{"formula": "rhombohedral V2GaN", "sg": "R-3m", "xc": "PBEsol", "ρλ figure of merit for basal-plane transport [10⁻¹⁶ Ω m²]": 7.484, "(ρλ)_c [10⁻¹⁶ Ω m²]": 6.768}
{"formula": "CaF2-type NiSi2", "case": "-1% biaxial strain parallel to (001)", "xc": "r2SCAN+rVV10", "ρλ figure of merit for basal-plane transport [10⁻¹⁶ Ω m²]": 14.56, "(ρλ)_c [10⁻¹⁶ Ω m²]": 13.21, "strain-induced change in total energy [meV per atom]": 1.444, "mean in-plane stress σ∥ (positive = tensile) [GPa]": -1.712}